According to ωB97X-D3(BJ), the Mo(NH2)2Cl3···NH3 precursor complex on the gas-phase protolysis pathway to Mo(NH2)3Cl2 + HCl (multiplicity = 2) has a d(H–Cl) for the bond formed by the reaction of 2.73 Å and a Mayer bond order of the new H–Cl bond made by the reaction of 0.00. According to ωB97X-D3(BJ), the first-order saddle point on the gas-phase protolysis pathway from NiCl2 + HBr to NiBrCl + HCl (reaction in the triplet state) has a H···Cl separation in the nascent bond of 1.61 Å and a Mayer bond order (MBO) of the H–Cl bond being formed of 0.40. According to ωB97X-D3(BJ), the gas-phase TS connecting MoOCl3 + (CH3)3CNH2 with MoO((CH3)3CNH)Cl2 + HCl by protolysis (on the doublet potential energy surface) has a H···Cl separation in the nascent bond of 1.36 Å and a Mayer bond order (MBO) of the H–Cl bond being formed of 0.79. According to ωB97X-D3(BJ), the Ta(CH3O)(CH3)3Cl···CH3OH precursor complex on the gas-phase protolysis pathway to Ta(CH3O)2(CH3)3 + HCl (S = 0) has a d(H–Cl) for the bond formed by the reaction of 3.22 Å and a Mayer bond order of the new H–Cl bond made by the reaction of 0.00.